Simulation summary

V4SnC2Sb (P-6m2)
functional: r²SCAN
magnetic moment per atom: 0.01 μB/atom

hexagonal SnV (No. 191)
functional: r²SCAN
magnetic moment per atom: 0.21 μB/atom

monoclinic MnMoP (No. 11)
functional: r²SCAN
magnetic moment per atom: 0.00 μB/atom

monoclinic TaCr2Se6 (No. 12)
functional: r2SCAN+rVV10
magnetic moment per atom: 0.59 μB/atom

orthorhombic Ti4Mg (No. 71)
functional: r²SCAN
magnetic moment per atom: 0.00 μB/atom

ScFeC2 (P4/nmm)
functional: r²SCAN
magnetic moment per atom: 0.00 μB/atom

monoclinic W3FeLi4O12 (No. 3)
functional: r2SCAN+U
magnetic moment per atom: 0.20 μB/atom

trigonal PuMgKBr6 (No. 163)
functional: r2SCAN+U
magnetic moment per atom: 0.56 μB/atom

triclinic InHgF6 (No. 2)
functional: r²SCAN
magnetic moment per atom: 0.00 μB/atom

orthorhombic Sn2MoZr8 (No. 71)
functional: r²SCAN
magnetic moment per atom: 0.04 μB/atom

triclinic Ni2Ti3VP6O24 (No. 1)
functional: r2SCAN+U
magnetic moment per atom: 0.08 μB/atom

orthorhombic GaCu2F6 (No. 58)
functional: r2SCAN+U
magnetic moment per atom: 0.11 μB/atom

tetragonal Al5NiMnHf (No. 107)
functional: r²SCAN
magnetic moment per atom: 0.39 μB/atom

La4S3 (R-3m)
functional: r2SCAN+rVV10
magnetic moment per atom: 0.00 μB/atom

monoclinic VCo2Se4 (No. 12)
functional: r²SCAN
magnetic moment per atom: 0.43 μB/atom

tetragonal CoCeRb2O4 (No. 82)
functional: r2SCAN+U
magnetic moment per atom: 0.00 μB/atom